DFT results

According to ωB97M(2) with measured sublimation enthalpies, the reaction IrCl(CO)3(g) + 1/6 B2H6(g) → Ir(s) + 1/3 BCl3(g) + 3 CO(g) + 1/2 H2(g) (remark: the same calculation in ωB97M-V missed its lab check) has a reaction enthalpy at 298 K of 1.33 eV.
At the ωB97M-V with measured sublimation enthalpies level, the reaction Ru(acac)2(CO)2(g) + 2 BH3(g) → Ru(s) + 2 BH2OC(CH3)(CHC(CH3)(O))(g) + 1/2 C2H4(g) + CO2(g) (acac: acetylacetonate) (remark: this method missed its lab check) shows a reaction enthalpy at 298 K of -4.35 eV.
According to ωB97M(2) with measured sublimation enthalpies, the heterogeneous reaction Mo(CO)6(gas) + 2 O3(gas) → Mo(solid) + 6 CO2(gas) (remark: the same calculation in ωB97M-V missed its lab check) has a reaction enthalpy at 298 K of -18.10 eV.
At the ωB97M-V with measured sublimation enthalpies level, the reaction Rh(EtCp)(CO)2(g) + 2 N2O(g) → Rh(s) + cyclo[C(CHCH3)CHCHCHCH](g) + 2 CO2(g) + 1/2 H2(g) + 2 N2(g) (remark: this method missed its lab check) shows a reaction enthalpy at 298 K of -6.19 eV.